[LDA] hexagonal Sr₂NiAl₂Ga [No. 187], at the lattice parameters of Sr₂PdAl₂Ga: calculated VBM–CBM gap = 0.0 eV
[mBEEF] tetragonal CuAl₃As₂Se₂ [No. 115] (remark: doubtful: it includes the strain energy of another functional's geometry): E_f = -0.7 eV/atom
[PBEsol+DMFT] hexagonal Ta₂VN₃ [No. 190]: largest local d moment surviving at long times in the paramagnet = 0.122 μB, largest equal-time local magnetic moment of any d shell = 1.689 μB, quasiparticle mass enhancement = 1.203
[BEEF-vdW] tetragonal Fr₃LuF₆ [No. 87]: mean atomic volume = 27 A^3/atom